Calculated properties

HSE06 gives a neutral H interstitial in Sr2FeTaO6 (Fm-3m) (30-atom cell, from the pure elements) (remark: not the ground state; doubtful: it includes the strain energy of another functional's geometry) a formation energy of 3.45 eV.
LDA gives an Au atom occupying a Mo lattice site in MgMoN2 (P63/mmc, No. 194) (1 in 8) (remark: doubtful) a net spin moment of the cell of 0.248 μB and a largest spin moment on one atom of 0.034 μB.
r²SCAN predicts that the (100) surface of LaBiO3 (Pnma) (12.9 Å film) has an electron affinity of 2.71 eV.
r²SCAN gives the (111) surface of Y6Al2N (Fm-3m) (21.9 Å film) a density of states within about 0.2 eV of the Fermi level of 0.870 states/eV per atom.